{"formula": "EtSH adsorbed on Si(111), with one H on each top Si atom", "case": "non-dissociative adsorption, θ = 0.87 nm⁻²", "xc": "r²SCAN+rVV10", "deformation energy of the surface [eV]": 0.01, "deformation energy of the adsorbate [eV]": 0.00, "interaction energy of the deformed adsorbate and surface [eV]": -0.26, "nonlocal dispersion term of the adsorption energy [eV]": -0.19}